Simulation summary

| crystal | symmetry | case | method | result |
|---|---|---|---|---|
| Ba$_2$MgBi$_2$ (110) | Cmc2$_1$ | 19.2 Å film | mBEEF | electron affinity 2.24 eV |
| MgRu$_6$As$_4$ | P$\bar{6}$m2 | neutral magnesium-on-arsenic antisite defect ($\mathrm{Mg_{As}}$) (6-fold site), 33-atom cell, from the pure elements | r2SCAN meta-GGA | E$_{form}$ 2.78 eV |